DFT results

[transition-state theory on rev-vdW-DF2//r²SCAN+rVV10] α-cristobalite SiO2(101) slab terminated by 4.9 single Si–OH groups per nm² of surface, etch step (*O)SiF2(CH3) + H2O(g) → *OH + SiF2(CH3)(OH)(g) (H2O breaking the last Si-O back bond), 1.63 nm² surface cell (remark: r2SCAN+rVV10 missed its lab check on barriers): decadic logarithm of the barrier-crossing frequency per vacant site in s⁻¹ from the gas at 1 Torr and 25 °C = -12.1, decadic logarithm of the barrier-crossing frequency per vacant site in s⁻¹ from the gas at 1 Torr and 250 °C = -6.3, decadic logarithm of the barrier-crossing frequency per vacant site in s⁻¹ from the gas at 1 Torr and 600 °C = -3.1, log10 of the rate constant in s⁻¹ for passage from the adsorbed state through the TS at 25 °C = -11.5, log10 of the rate constant in s⁻¹ for passage from the adsorbed state through the TS at 250 °C = -1.6, log10 of the rate constant in s⁻¹ for passage from the adsorbed state through the TS at 600 °C = 3.6
[transition-state theory on HSE06-D3(BJ)//r²SCAN+rVV10 with a ωB97M-V cluster correction] (100) germanium with a 2×1 dimer reconstruction and every dimer atom singly H-terminated, etch step (*Ge)2(*GeH)Ge• + CH2F2(g) → (*Ge)2(*GeH)GeF + CH2F(g) (the dangling bond taking F from CH2F2), 1.28 nm² surface cell (remark: r2SCAN+rVV10 missed its lab check on barriers; semilocal DFT tends to lower or remove radicals' barriers): decadic logarithm of the barrier-crossing frequency per vacant site in s⁻¹ from the gas at 1 Torr and 25 °C = -21.5, decadic logarithm of the barrier-crossing frequency per vacant site in s⁻¹ from the gas at 1 Torr and 250 °C = -10.9, decadic logarithm of the barrier-crossing frequency per vacant site in s⁻¹ from the gas at 1 Torr and 600 °C = -5.0, log10 of the rate constant in s⁻¹ for passage from the adsorbed state through the TS at 25 °C = -14.2, log10 of the rate constant in s⁻¹ for passage from the adsorbed state through the TS at 250 °C = -2.6